- O vacancy with added N near the interface of amorphous HfO2 on monolayer WSe2, within non-crystalline HfO2, 2.0 Å from interface no. 1: HSE06+D3(BJ) (remark: one site in one model; one charge is only metastable; this method missed its lab check) trap level E_t(0/-1) measured from E_V of the WSe2 monolayer -0.19 eV